First-principles data

Calculations on La10Sn3P3 in P-62m with r2SCAN yield a reflectivity (450 nm) of 43 %, a reflectivity (550 nm) of 43 %, a reflectivity (633 nm) of 46 % and a reflectivity (650 nm) of 47 %.